First-principles data

| crystal | space group | functional | electron effective mass m* [mₑ] |
|---|---|---|---|
| KNa₂PO₃S | Cm | r2SCAN meta-GGA | 0.44 |